Calculated properties

We ran vdW-DF-C09 on As2Cl2LuV (space group No. 6) (remark: doubtful) and found that its electron effective mass is 1.81 electron masses. When the (010) face of CoFe (space group No. 65) (film thickness 6.1 Å) is calculated with GGA-PBE, the mean distance to the nearest neighbour is 2.417 Å, the distance between the film's outermost nuclei is 4.082 Å and the shortest distance between two atoms is 2.384 Å. We ran GGA-PBE on the (110) surface of Pt3NiS4 (space group Pmmm) (9.0 Å film) and found that its surface energy is 0.64 J/m². We ran GGA-PBE on the (010) surface of Mg2STe (space group Cm) (8.7 Å film) and found that its surface energy is 0.31 J/m². We ran HSE on an atomically thin sheet of boron nitride (BN) (space group No. 187) (1-layer-thick film) and found that its ionization energy is 6.57 eV. We ran RPBE on the (010) face of β-platinous iodide (film thickness 8.5 Å) and found that its ionization energy is 5.38 eV. When the (11-20) face of MoNaOS (space group No. 160) (film thickness 7.6 Å) is calculated with AM05 (remark: doubtful: it includes the strain energy of another functional's geometry), the surface energy is 0.16 J/m². When Fe2O14P4Sr (space group No. 2) is calculated with HSEsol (remark: not the ground state), the calculated widest gap near the Fermi level is 3.662 eV, the calculated gap between filled and empty levels is 3.662 eV and the largest spin moment on one atom is 4.091 μB. We ran GGA-PBEsol on a (100) surface slab of CuNi (~8 Å thick ({111} of the parent cubic lattice), outermost Cu replaced by Pd) and found that its mean distance to the nearest neighbour is 2.443 Å, its height between the outermost atoms is 6.384 Å and its distance from a replaced site to the nearest atom of the rest of the film is 2.486 Å. We ran GGA-PBE on ordered AlAs0.5Sb0.5 (space group No. 160) and found that its formation energy is -0.29 eV per atom. When an atomically thin sheet of BiSbTe3 (space group No. 11) (2-layer) is calculated with rVV10, the ionization energy is 5.02 eV. We ran GGA-PBEsol on v_{O}⁰ in cristobalite-like boron orthophosphate (30-atom cell, μ_i = μ_i(pure element)) and found that its formation energy is 4.59 eV. When Co3Fe2Ga (space group No. 123) is calculated with GGA-PBEsol, the lowest optical phonon at the zone centre (negative if imaginary) is 145.6 cm⁻¹. When an atomically thin sheet of ordered GaSe0.5S0.5 (space group No. 160) (1-layer-thick film) is calculated with PBE+D3(BJ) (remark: doubtful), the electron affinity is 3.97 eV. When the (010) face of AlGeY (space group No. 63) (film thickness 5.2 Å) is calculated with GGA-PBEsol, the surface energy is 1.36 J/m². When a (10-10) film of NaHg2 (about 14 Å thick) is calculated with GGA-PBEsol, the density of states within about 0.2 eV of the Fermi level is 0.406 states/eV per atom. When a neutral As-on-P antisite in Ga5P2As3 (space group Cm) (30-atom cell, from the pure elements) is calculated with GGA-PBEsol, the formation energy is 0.18 eV. We ran PBE+D3(BJ) on an atomically thin sheet of SSnTe (space group No. 156) (2-layer) and found that its density of states within about 0.2 eV of the Fermi level is 0.339 states/eV per atom. When Pb_{In} (site 6 of 8) in ordered InTe0.25Se0.375S0.375 (space group No. 156) (12.5% Pb substitution) is calculated with PBE+D3(BJ) (remark: doubtful: the moment doesn't fit the electron count, so bands are partly filled on this k-mesh), the net spin moment of the cell is 0.714 μB and the largest spin moment on one atom is 0.166 μB. We ran GGA-PBEsol on an atomically thin sheet of Cl3Cr2F3 and found that its lattice constant a is 5.563 Å and its height between the outermost atoms is 2.345 Å. When AlMo2N6W3 (space group No. 8) is calculated with GGA-PBE, the lattice constant a is 12.31 Å, the lattice constant b is 2.853 Å and the lattice constant c is 7.499 Å. We ran GGA-PBE on molybdenum hemicarbide (Mo2C) (space group No. 60) and found that its formation energy is -0.19 eV per atom. Experiment gives it a formation enthalpy of -52.3 kJ/mol (orthorhombic, 298 K). When the (0001) surface of rhombohedral Bi (space group R-3m) (11.6 Å film) is calculated with GGA-PBEsol (remark: doubtful), the density of states within about 0.2 eV of the Fermi level is 0.102 states/eV per atom. When the (110) face of CoFePt2 (space group No. 47) (film thickness 8.8 Å) is calculated with GGA-PBEsol, the magnetic moment is 1.41 μB per atom.